Computed values

Crystal & Space group & Functional & Remark & Result \\
\hline
Ca$_2$Au$_2$AsBi & P3m1, No. 156 & PET-MAD-S 1.6 (machine-learned potential) & - & shear modulus (Hill average) 23.61 GPa; Young's modulus (Hill average) 61.34 GPa; elastic constant C11 122.2 GPa; elastic constant C12 72.86 GPa; elastic constant C13 29.52 GPa; elastic constant C33 42.57 GPa \\
Sr$_2$MgSb$_2$ & P$\bar{3}$m1, No. 164 & LDA & without LO-TO splitting & highest zone-center phonon frequency 158 cm-1 \\
V$_2$NAs & P6$_3$/mmc, No. 194 & optB88-vdW & - & volume 12.0 Å³/atom \\
BaCuP & P63/mmc & HSE & doubtful & computed smallest direct gap 0.937 eV \\